- L21 VFe2Ga: DFT-PBEsol ΔE_f -0.37 eV/atom
- NaRhTe2 (space group P-3m1): DFT-PBEsol ΔE_f -0.58 eV/atom
- TiMnRhSn (space group F-43m): hybrid DFT (HSE06) ΔE_f -0.31 eV/atom
- YTaN2 (space group P63/mmc): TM ΔE_f -1.56 eV/atom
- YRuIr (space group Imma): DFT-PBEsol ΔE_f -0.54 eV/atom
- In3Ga (space group I4/mmm): DFT-PBEsol ΔE_f 0.03 eV/atom
- ZnGa2GeN4 (space group Pmm2): rVV10 (remark: doubtful: it includes the strain energy of another functional's geometry) ΔE_f -0.30 eV/atom
- CsTlTe (space group P3m1): DFT-PBEsol ΔE_f -0.63 eV/atom
- Mg2ZnSSe2 (space group Imm2): MACE-MPA-0 (machine-learned potential) ΔE_f -1.10 eV/atom
- NbSnS2Se2 (space group P-3m1): r2SCAN+D3(BJ) ΔE_f -0.76 eV/atom
- Ru3As2 (space group P-3m1): DFT (r2SCAN) ΔE_f -0.13 eV/atom
- Hf4AgGa (space group I422): AM05 ΔE_f -0.17 eV/atom
- Zr3TaC4 (space group Cmmm): PET-OMAD-S (machine-learned potential) ΔE_f -0.93 eV/atom
- CuSbTe2 (space group Pnma): PBEsol+D3(BJ) (remark: doubtful: it includes the strain energy of another functional's geometry) ΔE_f 0.13 eV/atom
- Y3TeS2 (space group P-3m1): DFT (LDA) (remark: doubtful: it includes the strain energy of another functional's geometry) ΔE_f -1.97 eV/atom
- Ba2ZnP2 (space group Ibam): WC ΔE_f -0.93 eV/atom
- MgSc2Zr (space group P4/mmm): DFT-PBEsol ΔE_f -0.05 eV/atom
- InGa3Bi4S4 (space group P1): rVV10 ΔE_f -0.39 eV/atom
- BaFe2O6 (space group P-31m): LAK (remark: not the ground state) ΔE_f -1.76 eV/atom
- La2AuCu (space group P4/mmm): GAM ΔE_f -0.30 eV/atom
- NaLi2F3 (space group Immm): mBEEF ΔE_f -3.09 eV/atom
- CuGa3Sb2Se2 (space group P-4m2): DFT (r2SCAN) ΔE_f -0.35 eV/atom
- ZrNbWAl9 (space group Fmm2): SG4 (remark: doubtful: it includes the strain energy of another functional's geometry) ΔE_f -0.35 eV/atom
- HfTi3CN (space group Amm2): hybrid DFT (HSE06) ΔE_f -1.07 eV/atom
- Ag2HgSnSe2Te2 (space group Fmm2): DFT-PBEsol ΔE_f -0.14 eV/atom
- V2TiMoSi4 (space group Pmm2): TPSS ΔE_f -0.39 eV/atom
- Al3B2As5 (space group Imm2): PET-OMat-S (machine-learned potential) ΔE_f -0.15 eV/atom
- YScCu2Te4 (space group P2/m): PET-OMat-S (machine-learned potential) ΔE_f -0.83 eV/atom
- TaRh7 (space group Fm-3m): rev-vdW-DF2 ΔE_f -0.28 eV/atom
- cubic LuH2: PBEsol+SOC (remark: doubtful: it includes the strain energy of another functional's geometry) ΔE_f -0.74 eV/atom [measured: formation enthalpy -208 kJ/mol, or -0.719 eV/atom]
- HgMg4STe4 (space group R3m): r2SCAN+D3(BJ) ΔE_f -0.95 eV/atom
- V2Si (space group I4/mcm): optPBE-vdW ΔE_f -0.36 eV/atom